{"compound": "Pr2ZnMnO6", "space_group": "C2/m, monoclinic", "method": "hybrid DFT (HSE06)", "remark": "4f moments left out", "size of the largest magnetic moment inside any manganese atomic sphere [Bohr magnetons]": 2.62}
{"compound": "FeSb4O12", "space_group": "P1, triclinic", "method": "hybrid DFT (HSE06)", "size of the largest magnetic moment inside any iron atomic sphere [Bohr magnetons]": 3.97, "size of the largest magnetic moment inside any oxygen atomic sphere [Bohr magnetons]": 0.81}
{"compound": "FeV2O6", "space_group": "P1, triclinic", "method": "hybrid DFT (HSE06)", "size of the largest magnetic moment inside any iron atomic sphere [Bohr magnetons]": 3.42}
{"compound": "Na2Tl2IrO6", "space_group": "C2/m, monoclinic", "method": "hybrid DFT (HSE06)", "size of the largest magnetic moment inside any iridium atomic sphere [Bohr magnetons]": 0.56}